First-principles data

- trigonal Ge4Ni5PdPt in P3m1, No. 156, point defect Al_Ge (8-fold site), 1 out of 12: SG4 density of electronic states g(E) within roughly 0.4 eV on either side of the Fermi level 0.555 states/eV per atom
- monoclinic N6Y5Zr in C2/m, No. 12: PBEsol density of electronic states g(E) within roughly 0.4 eV on either side of the Fermi level 0.125 states/eV per atom, G_VRH 138.9 GPa, Hill-averaged Young's modulus 334.1 GPa, Poisson's ratio from the Hill-averaged bulk and shear moduli 0.202, longitudinal sound velocity v_l (polycrystalline) 7.728 km/s, S-wave velocity of the polycrystalline material 4.721 km/s
- tetragonal InMg2Nb in P4/mmm, No. 123, neutral point defect Mg_In, cell size N_atoms = 32: AM05 density of electronic states g(E) within roughly 0.4 eV on either side of the Fermi level 0.436 states/eV per atom
- rhombohedral CrTa7 in R-3m, No. 166, neutral point defect B_i, cell size N_atoms = 32: r2SCAN density of electronic states g(E) within roughly 0.4 eV on either side of the Fermi level 1.079 states/eV per atom